First-principles data

TaIr [Pmma], Cu replacing Ta (Cu_Ta) (site 2 of 2), 1 in 12 by SevenNet-l3i5 (machine-learned potential) -> substitution energy 0.62 eV